First-principles data

NbTaTi$_{3}$ (space group C2/m, #12) by DFT-PBEsol => computed band gap 0.00 eV
(100) HfGe$_{2}$BiO$_{8}$ surface (space group I$\bar{4}$m2, #119), film 6.8 angstroms in thickness by DFT-PBEsol => density of states within about 0.2 eV of the Fermi level 0.204 states/eV per atom
In$_{3}$Ag$_{3}$Y$_{2}$Gd (space group Amm2, #38) by PET-OMat-S (machine-learned potential) => transverse speed of sound in a polycrystal 1.873 km/s, elastic Debye temperature 217.1 K
La2YLu3O9 (space group P3m1), Ba substituting for Lu (site 2 of 3), 1 in 9 by DFT-r2SCAN => lattice constant a 3.770 Å, lattice constant c 17.61 Å, change in volume per atom 2.757 %